rev-vdW-DF2 gives a bilayer of α-In2Se3-type Al2Te3 (fourfold side up) on α-In2Se3-type Al2Te3 (fourfold side down) sliding from AbBcA BcAaB to AbBcA CaBbC stacking (bottom-up stacking notation, uppercase anions) (remark: not checked against measurements; sensitive to the choice of valence shells; a change to the β form may be easier than sliding) a sliding barrier (out of AbBcA BcAaB stacking) of 31.46 meV per unit cell, a sliding barrier per area (out of AbBcA BcAaB stacking) of 2.167 meV/Å² and a sliding barrier (out of AbBcA CaBbC stacking) of 13.69 meV per unit cell.